Computed values

Calculations on Hf<sub>2</sub>Ti<sub>2</sub>O in P4/mmm with PET-OMAD-S (machine-learned potential) yield a lowest optical phonon at the zone centre (negative if imaginary) of 122.9 cm⁻¹.